DFT results

Compound; Space group; Theory; Remark; Result
Ba2HoNbO6; Fm-3m; r2SCAN meta-GGA; has imaginary modes; "largest imaginary phonon frequency -69 cm⁻¹; largest phonon frequency in the Brillouin zone 812 cm⁻¹"
orthorhombic CsCdZnF6; Imma; r2SCAN meta-GGA; has imaginary modes; largest imaginary phonon frequency -39 cm⁻¹
tetragonal La2HfN2S2; I4/mmm; r2SCAN meta-GGA; has imaginary modes; "largest imaginary phonon frequency -164 cm⁻¹; largest phonon frequency in the Brillouin zone 843 cm⁻¹; maximum ω_LO(Γ) 663 cm⁻¹"
trigonal SrAgPdF6; P-31c; r2SCAN meta-GGA; has imaginary modes; largest imaginary phonon frequency -268 cm⁻¹
rhombohedral Cr2Ta2O11; R-3m; r2SCAN+rVV10; has imaginary modes; "largest imaginary phonon frequency -55 cm⁻¹; largest phonon frequency in the Brillouin zone 1102 cm⁻¹; maximum ω_LO(Γ) 1102 cm⁻¹"
HfV2O6; Cm; r2SCAN+U; has imaginary modes; "largest imaginary phonon frequency -59 cm⁻¹; largest phonon frequency in the Brillouin zone 901 cm⁻¹; maximum ω_LO(Γ) 886 cm⁻¹"
tetragonal Ba4Sm2Cu2O9; P-4n2; r2SCAN meta-GGA; has imaginary modes; "largest imaginary phonon frequency -18 cm⁻¹; largest phonon frequency in the Brillouin zone 624 cm⁻¹; maximum ω_LO(Γ) 624 cm⁻¹"
trigonal BaMgMo2O8; P-3m1; r2SCAN meta-GGA; has imaginary modes; "largest imaginary phonon frequency -45 cm⁻¹; largest phonon frequency in the Brillouin zone 979 cm⁻¹"
AgRh2F11; I4/mcm; r2SCAN meta-GGA; has imaginary modes; largest imaginary phonon frequency -107 cm⁻¹
orthorhombic K2SnI4; Cmmm; r2SCAN+rVV10; has imaginary modes; "largest imaginary phonon frequency -11 cm⁻¹; largest phonon frequency in the Brillouin zone 149 cm⁻¹; maximum ω_LO(Γ) 149 cm⁻¹"
monoclinic Ba2CaF8; C2/m; r2SCAN meta-GGA; has imaginary modes; largest imaginary phonon frequency -128 cm⁻¹
monoclinic Ag4SiS4; C2; r2SCAN meta-GGA; has imaginary modes; "largest imaginary phonon frequency -49 cm⁻¹; largest phonon frequency in the Brillouin zone 515 cm⁻¹; maximum ω_LO(Γ) 514 cm⁻¹"